Calculated properties

Task: estimate the r2SCAN+rVV10 result for a shorted capacitor of polar (Pca21) Hf0.5Zr0.5O2 (001) between O-ended RuO2(100) electrodes (8 cation planes thick, ordered alloy, rutile RuO2 strained to fit the film, abrupt single-domain model, polarization counted from cubic fluorite, with 1/2 O removed and 1/2 N added for each outermost cation at its top interface, polarized away from the top interface, at the interface that the polarization points away from) (remark: not checked against measurements; an electrode reconstructed).
Answer: surface density of contacts between the film's N and the electrode's Ru 3.8 per nm², shortest contact distance between film N and electrode Ru atoms 1.66 Å, average contact length d_avg from nitrogen in the film to ruthenium in the electrode 1.89 Å, surface density of contacts between the film's O and the electrode's Ru 5.0 per nm², shortest contact distance between film O and electrode Ru atoms 1.98 Å and average contact length d_avg from oxygen in the film to ruthenium in the electrode 2.05 Å

Q: What does r2SCAN+rVV10 give for a zero-bias (short-circuit) wurtzite GaN(0001) capacitor with two RuO2-terminated SrRuO3(001) contacts (8 cation planes thick, cubic perovskite SrRuO3 strained to fit the film, single domain, at the interface that the polarization points away from) (remark: not checked against measurements; an electrode reconstructed; an interface reacted)?
A: The surface density of contacts between the film's N and the electrode's Ru is 7.6 per nm², the shortest contact distance between film N and electrode Ru atoms is 1.79 Å, the average contact length d_avg from nitrogen in the film to ruthenium in the electrode is 2.06 Å, the surface density of contacts between the film's Ga and the electrode's O is 3.8 per nm², the shortest contact distance between film Ga and electrode O atoms is 1.86 Å and the average contact length d_avg from gallium in the film to oxygen in the electrode is 1.88 Å.

Task: estimate the r2SCAN+rVV10 result for a wurtzite Al0.67Sc0.33N(0001) thin-film capacitor with its top and bottom Pt(111) electrodes shorted together (8 cation planes thick, ordered alloy with zigzag chains of the rarer cation, fcc Pt strained to fit the film, abrupt single-domain model, with Ru in place of the metal of the electrode's first plane at its top interface, polarized away from the top interface, at the interface that the polarization points away from) (remark: not checked against measurements; an electrode reconstructed).
Answer: surface density of contacts between the film's N and the electrode's Ru 14.5 per nm², shortest contact distance between film N and electrode Ru atoms 2.03 Å, average contact length d_avg from nitrogen in the film to ruthenium in the electrode 2.14 Å, surface density of contacts between the film's Sc and the electrode's Ru 14.5 per nm², shortest contact distance between film Sc and electrode Ru atoms 2.68 Å and average contact length d_avg from scandium in the film to ruthenium in the electrode 3.11 Å